{"formula": "monolayer ZrSe3 on W(100)", "xc": "r2SCAN+rVV10 with HSE06 band edges", "remark": "the sheet didn't stay whole; this method failed a lab check: a barrier's change between two contacts, against spectra", "electron barrier [eV]": 0.164, "hole barrier [eV]": 1.06}
{"formula": "defect chalcopyrite ZnIn₂Se₄(100) contacted by cubic ScS(100)", "xc": "r2SCAN+rVV10 with HSE06 band edges", "remark": "this method failed a lab check: a barrier's change between two metals on one substrate", "electron barrier [eV]": 0.16, "hole barrier [eV]": 1.65}
{"formula": "Pd(111)–Nb₂O₅(111) interface", "xc": "r2SCAN+rVV10 with HSE06 band edges", "electron barrier [eV]": 1.10}
{"formula": "Fddd TiGe2(010) on C2/c SnNb2O6(001)", "xc": "r2SCAN+rVV10 with HSE06 band edges", "remark": "this method failed a lab check: a barrier's change between two metals on one substrate", "electron barrier [eV]": 0.37, "hole barrier [eV]": 2.11}
{"formula": "Ti₃Pd₅ on diamond(111)", "xc": "r2SCAN with HSE06 band edges", "remark": "this method failed its lab check", "electron barrier [eV]": 3.75, "hole barrier [eV]": 1.55}
{"formula": "In(101) on BeAl2O4(101) (olivine structure)", "xc": "r2SCAN+rVV10 with HSE06 band edges", "electron barrier [eV]": 4.11}
{"formula": "ZrRu on Ge(111)", "xc": "r2SCAN with HSE06 band edges", "remark": "this method failed its lab check", "electron barrier [eV]": 0.45, "hole barrier [eV]": 0.21}
{"formula": "cubic CdTe(110) contacted by cubic LaSn₃(110)", "xc": "r2SCAN+rVV10 with HSE06 band edges", "remark": "this method failed a lab check: a barrier's change between two metals on one substrate", "electron barrier [eV]": 0.04, "hole barrier [eV]": 1.25}
{"formula": "chalcopyrite CaGeN₂(100) contacted by hexagonal Ho(101̄0)", "xc": "r2SCAN+rVV10 with HSE06 band edges", "remark": "this method failed a lab check: a barrier's change between two metals on one substrate; 4f levels left out", "electron barrier [eV]": 1.67, "hole barrier [eV]": 2.34}
{"formula": "germanium replacing silicon at the interface between NiSi₂(001) and Si(001)", "case": "1.69·10¹⁴ at./cm²", "xc": "DFT-HSE06", "remark": "an idealized interface; the same calculation in r2SCAN failed its lab check", "electron barrier [eV]": 0.32, "hole barrier [eV]": 0.83}
{"formula": "olivine-type BeAl₂O₄(100) contacted by cubic LaSe(100)", "xc": "r2SCAN+rVV10 with HSE06 band edges", "remark": "this method failed a lab check: a barrier's change between two metals on one substrate", "electron barrier [eV]": 3.41, "hole barrier [eV]": 4.99}
{"formula": "rhombohedral ZrCl₂(0001) contacted by cubic LuMg(111)", "xc": "r2SCAN+rVV10 with HSE06 band edges", "remark": "this method failed a lab check: a barrier's change between two metals on one substrate", "electron barrier [eV]": 0.44, "hole barrier [eV]": 0.93}
{"formula": "CoSi₂ on Ge(111)", "xc": "r2SCAN with HSE06 band edges", "electron barrier [eV]": 0.71, "hole barrier [eV]": -0.05}
{"formula": "Al in place of In at the interface of TiN(001) on InP(001)", "case": "1.43×10¹⁴ per cm²", "xc": "DFT-r2SCAN", "remark": "the Fermi level reaches a band edge; an idealized interface; this method failed its lab check on Si and Ge", "electron barrier [eV]": 0.05, "hole barrier [eV]": 0.98}
{"formula": "ScNiGa₂ on Ge(110)", "xc": "r2SCAN with HSE06 band edges", "remark": "this method failed its lab check", "electron barrier [eV]": 0.38, "hole barrier [eV]": 0.27}
{"formula": "WSi₂ on Si(111), with segregated Ag", "xc": "r2SCAN with HSE06 band edges", "remark": "this method failed its lab check", "electron barrier [eV]": 0.79, "hole barrier [eV]": 0.32}
{"formula": "rhombohedral CuAlO₂(112̄0) contacted by orthorhombic Hf₃AlN(001)", "xc": "r2SCAN+rVV10 with HSE06 band edges", "remark": "this method failed a lab check: a barrier's change between two metals on one substrate", "electron barrier [eV]": 0.73, "hole barrier [eV]": 2.77}
{"formula": "P63/mmc Ti(0001) on R-3c AlF3(01-12)", "xc": "r2SCAN+rVV10 with HSE06 band edges", "remark": "this method failed a lab check: a barrier's change between two metals on one substrate", "electron barrier [eV]": 3.16, "hole barrier [eV]": 7.59}
{"formula": "NiAs₂ on Ge(001)", "xc": "r2SCAN with HSE06 band edges", "remark": "this method failed its lab check", "electron barrier [eV]": 0.59, "hole barrier [eV]": 0.06}
{"formula": "Nb₂CS₂–WSi₂N₄ monolayer interface", "xc": "r2SCAN+rVV10 with HSE06 band edges", "remark": "this method failed a lab check: a barrier's change between two contacts, against spectra", "electron barrier [eV]": 2.338, "hole barrier [eV]": 0.356}
{"formula": "CrB on AlGaN2(0001)", "xc": "r2SCAN with HSE06 band edges", "remark": "this method failed its lab check", "electron barrier [eV]": 2.11, "hole barrier [eV]": 2.08}
{"formula": "YGa on GaN(0001)", "xc": "r2SCAN with HSE06 band edges", "remark": "this method failed its lab check", "electron barrier [eV]": 1.00, "hole barrier [eV]": 2.15}
{"formula": "orthorhombic LaYO₃(110) contacted by TaN(101̄0) [P6̄2m]", "xc": "r2SCAN+rVV10 with HSE06 band edges", "remark": "this method failed a lab check: a barrier's change between two metals on one substrate", "electron barrier [eV]": 2.43, "hole barrier [eV]": 3.93}
{"formula": "MoSi₂ on CdS(0001̄)", "xc": "r2SCAN with HSE06 band edges", "remark": "this method failed a lab check: a barrier's change between two contacts on one III–V crystal; this method failed a lab check: a barrier's change between two nitrides or other such compounds on Si or Ge", "electron barrier [eV]": 0.00, "hole barrier [eV]": 2.16}
{"formula": "hexagonal MoSe₂(0001) contacted by orthorhombic Hf₃AlN(001)", "xc": "r2SCAN+rVV10 with HSE06 band edges", "remark": "this method failed a lab check: a barrier's change between two metals on one substrate", "electron barrier [eV]": 0.81, "hole barrier [eV]": 0.59}
{"formula": "tetragonal InGaAs₂(100) [zincblende (110)] contacted by tetragonal V₅Si₃(110)", "xc": "r2SCAN+rVV10 with HSE06 band edges", "remark": "this method failed a lab check: a barrier's change between two metals on one substrate", "electron barrier [eV]": -0.16, "hole barrier [eV]": 0.71}
{"formula": "orthorhombic Sr₂SnS₄(010) contacted by pyrite-type CuS₂(110)", "xc": "r2SCAN+rVV10 with HSE06 band edges", "remark": "this method failed a lab check: a barrier's change between two metals on one substrate", "electron barrier [eV]": 2.49, "hole barrier [eV]": 1.10}
{"formula": "La₃S₄ on 3C-SiC(110)", "xc": "r2SCAN with HSE06 band edges", "remark": "this method failed its lab check", "electron barrier [eV]": 0.70, "hole barrier [eV]": 1.52}
{"formula": "Ru₂Si on Si(110), with segregated In", "xc": "r2SCAN with HSE06 band edges", "remark": "this method failed its lab check", "electron barrier [eV]": 0.55, "hole barrier [eV]": 0.57}
{"formula": "Gd₅Si₃ on Si(111), with segregated Pd", "xc": "r2SCAN with HSE06 band edges", "remark": "this method failed its lab check; 4f levels left out", "electron barrier [eV]": 0.29, "hole barrier [eV]": 0.83}
{"formula": "trigonal BaMg₂P₂(0001) contacted by tetragonal ZrSiSe(001)", "xc": "r2SCAN+rVV10 with HSE06 band edges", "remark": "this method failed a lab check: a barrier's change between two metals on one substrate", "electron barrier [eV]": 1.54, "hole barrier [eV]": 0.21}
{"formula": "Cmcm ZrSi2(010) on Fm-3m BaTe(100)", "xc": "r2SCAN+rVV10 with HSE06 band edges", "remark": "this method failed a lab check: a barrier's change between two metals on one substrate", "electron barrier [eV]": 0.22, "hole barrier [eV]": 1.82}